r2SCAN+rVV10 run on single Pb atom on freestanding monolayer 1H-MoSe₂ with an O_Se substitutional defect in the upper face, adsorbed from above finished: QTAIM charge of Pb = 0.54 e, Hirshfeld magnetic moment of Pb = 1.03 Bohr magnetons, spin moment of the whole cell (N↑ − N↓) = 2 Bohr magnetons, shortest Pb–O interatomic distance = 2.34 angstrom